Crystal, Space group, Theory, Result
rhombohedral MoNbMg2O6, R3, r2SCAN+U, mean Bader basin volume (Mg) 4.7 Å³; mean Bader basin volume (Nb) 9.0 Å³; mean Bader basin volume (Mo) 12.4 Å³; mean Bader basin volume (O) 13.4 Å³
orthorhombic ZnTaTi, Cmme, r²SCAN, mean Bader basin volume (Ti) 12.6 Å³; mean Bader basin volume (Ta) 20.2 Å³; mean Bader basin volume (Zn) 16.7 Å³
monoclinic RaMnS2O8, C2/m, r2SCAN+U, mean Bader basin volume (Ra) 29.0 Å³; mean Bader basin volume (Mn) 10.0 Å³; mean Bader basin volume (S) 3.6 Å³; mean Bader basin volume (O) 16.3 Å³
cubic RhAlAc2O6, Fm-3m, r²SCAN, mean Bader basin volume (Al) 3.1 Å³; mean Bader basin volume (Rh) 10.9 Å³; mean Bader basin volume (Ac) 19.4 Å³; mean Bader basin volume (O) 11.4 Å³
HfPd2Cu, P4/mmm, r²SCAN, mean Bader basin volume (Hf) 12.7 Å³; mean Bader basin volume (Pd) 18.5 Å³; mean Bader basin volume (Cu) 12.8 Å³
Pt5Au, P4/mmm, r²SCAN, mean Bader basin volume (Pt) 15.6 Å³; mean Bader basin volume (Au) 16.2 Å³
monoclinic Ru2VNbSb2, Pm, r²SCAN, mean Bader basin volume (Nb) 15.1 Å³; mean Bader basin volume (V) 11.8 Å³; mean Bader basin volume (Ru) 20.2 Å³; mean Bader basin volume (Sb) 22.7 Å³
orthorhombic TiLiCsF6, Pbcn, r²SCAN, mean Bader basin volume (Cs) 34.7 Å³; mean Bader basin volume (Li) 3.1 Å³; mean Bader basin volume (Ti) 6.5 Å³; mean Bader basin volume (F) 15.9 Å³
monoclinic Ca2Ba3Si2N6, C2/c, r²SCAN, mean Bader basin volume (Ba) 25.2 Å³; mean Bader basin volume (Ca) 13.6 Å³; mean Bader basin volume (Si) 3.6 Å³; mean Bader basin volume (N) 19.0 Å³
orthorhombic Ru2TaP, Cmcm, r²SCAN, mean Bader basin volume (Ta) 13.2 Å³; mean Bader basin volume (Ru) 15.2 Å³; mean Bader basin volume (P) 12.7 Å³
tetragonal CdK3Cl5, I4/mcm, r2SCAN+rVV10, mean Bader basin volume (K) 21.1 Å³; mean Bader basin volume (Cd) 18.8 Å³; mean Bader basin volume (Cl) 33.7 Å³
YMgRh, Pnma, r²SCAN, mean Bader basin volume (Y) 16.6 Å³; mean Bader basin volume (Mg) 7.2 Å³; mean Bader basin volume (Rh) 37.9 Å³
hexagonal MnMg6N5, P63/mcm, r²SCAN, mean Bader basin volume (Mg) 5.4 Å³; mean Bader basin volume (Mn) 17.1 Å³; mean Bader basin volume (N) 19.4 Å³
hexagonal ZrSe2, P63/mmc, r2SCAN+rVV10, mean Bader basin volume (Zr) 13.6 Å³; mean Bader basin volume (Se) 31.3 Å³
tetragonal AuRb5Br4, I4/mmm, r2SCAN+rVV10, mean Bader basin volume (Rb) 29.6 Å³; mean Bader basin volume (Au) 52.2 Å³; mean Bader basin volume (Br) 49.0 Å³
Ag7In2Sn2, C2/m, r²SCAN, mean Bader basin volume (Ag) 19.9 Å³; mean Bader basin volume (In) 21.3 Å³; mean Bader basin volume (Sn) 24.9 Å³
tetragonal ScAgTe2, P-4m2, r2SCAN+rVV10, mean Bader basin volume (Ag) 24.3 Å³; mean Bader basin volume (Sc) 12.8 Å³; mean Bader basin volume (Te) 43.8 Å³
hexagonal VRbBr3, P63cm, r2SCAN+U+rVV10, mean Bader basin volume (Rb) 29.2 Å³; mean Bader basin volume (V) 11.8 Å³; mean Bader basin volume (Br) 35.7 Å³
rhombohedral In4LaCa2Ba, R-3m, r²SCAN, mean Bader basin volume (Ba) 28.8 Å³; mean Bader basin volume (Ca) 16.4 Å³; mean Bader basin volume (La) 26.9 Å³; mean Bader basin volume (In) 41.1 Å³
orthorhombic AuRb2Cl, Cmcm, r2SCAN+rVV10, mean Bader basin volume (Rb) 29.3 Å³; mean Bader basin volume (Au) 40.6 Å³; mean Bader basin volume (Cl) 40.5 Å³
orthorhombic CoZr2, Immm, r²SCAN, mean Bader basin volume (Zr) 18.1 Å³; mean Bader basin volume (Co) 20.5 Å³
monoclinic GaLaBaSe4, P21/m, r2SCAN+rVV10, mean Bader basin volume (Ba) 27.7 Å³; mean Bader basin volume (La) 22.2 Å³; mean Bader basin volume (Ga) 13.2 Å³; mean Bader basin volume (Se) 34.5 Å³
monoclinic MoTaCrO6, C2/c, r2SCAN+U, mean Bader basin volume (Cr) 7.6 Å³; mean Bader basin volume (Ta) 8.9 Å³; mean Bader basin volume (Mo) 10.7 Å³; mean Bader basin volume (O) 11.9 Å³
rhombohedral RhBa8As3Br4, R-3m, r2SCAN+rVV10, mean Bader basin volume (Ba) 30.1 Å³; mean Bader basin volume (Rh) 40.6 Å³; mean Bader basin volume (As) 45.7 Å³; mean Bader basin volume (Br) 43.8 Å³